First-principles data

Q: What does DFT (r2SCAN) give for Pd2AsTe [P-6m2]?
A: The ab-plane electron-phonon resistivity at 300 K is 39.95 μΩ-cm, the 300 K lattice-scattering resistivity along c is 33.88 μΩ-cm, the EPC constant λ is 1.046 and the 300 K electron mean free path is 3.375 nm.

Task: estimate the HISS+SOC result for SrAuAl3 [I4mm].
Answer: density of electronic states g(E) within roughly 0.2 eV on either side of the Fermi level 0.330 states/eV per atom

Q: What does DFT-PBEsol give for LaIr3Zn2 [P6/mmm]?
A: The lowest optical phonon frequency at Γ (imaginary shown as negative) is 22.25 cm⁻¹.

Task: estimate the hybrid DFT (HSE06) result for Cd3SbBr2Cl [Pm].
Answer: volume per atom 38.8 A^3/atom